First-principles data

## Ag3ScI6 [P31m]
r2SCAN results
net spin moment: 0.00 Bohr magnetons per atom

## ZnZr₄N₅ [P2/m, #10]
r2SCAN results
net spin moment: 0.00 Bohr magnetons per atom

## Ba2Mg2CuP3 [P63/mmc]
r2SCAN+rVV10 results
Wulff shape elongation: 1.03
flatness of the equilibrium crystal shape: 1
average surface energy of the equilibrium crystal shape: 0.89 J/m2
formation energy of a 5 nm nanoparticle: -0.868 eV atom⁻¹
sphericity of the equilibrium crystal shape: 0.95

## K₂Li₃GaSe₄ [Ibam, #72]
HSE06 results
theoretical lowest direct bandgap: 3.39 eV
theoretical SOC-corrected band gap: 3.20 eV
calculated density: 3.32 g/cm^3
formation energy ΔEcp relative to the most competing phases: -27 meV/atom

## CoNi₂OsRh₂Pt₃ [I4mm, #107], (109) surface, slab: large
learned potential, on a structure that it relaxed and DFT didn't results
N adsorption energy from a machine-learned potential (geometry optimized with that potential, not DFT): -0.69 eV
O adsorption energy from a machine-learned potential (geometry optimized with that potential, not DFT): 0.03 eV
E_ads(N) − E_ads(O) from an MLIP (MLIP-relaxed structure, no DFT relaxation): -0.71 eV

## K₂ZnSiSe₄ [I4̄2m, #121]
HSE06 results
theoretical band gap: 3.42 eV

## Zn5In4Ga4S17 [I-4]
DD-RSH-CAM with spin-orbit coupling results
theoretical smallest vertical gap relative to the band gap Eg, both from DD-RSH-CAM: 0.00 eV

## ordered CaHf₀.₅Ti₀.₅O₃ [P2₁/c, #14]
r2SCAN+U results
net spin moment: 0.00 Bohr magnetons per atom

## ScRhIr₂Au₂ [C2/m, #12]
r2SCAN results
net spin moment: 0.00 Bohr magnetons per atom

## Mg₂Sc₂Ti₂O₉ [P3̄c1, #165], ion: Cu, by: interstitial, directions: 1
HSE06 (on a learned potential's structures, which DFT didn't relax again where its forces were small, with any size correction from that potential's own relaxations, and in HSE06's lattice) results
lowest barrier to long-range interstitial Cu migration with the HSE06 hybrid functional: 1.23 eV

## Ba₈Au₉Bi₉ [P6₃mc, #186], (202̄1) surface
r2SCAN results
surface energy per unit area: 0.54 J/m2

## tetragonal NbO(PO₄)
HSE06 results
theoretical band gap: 4.91 eV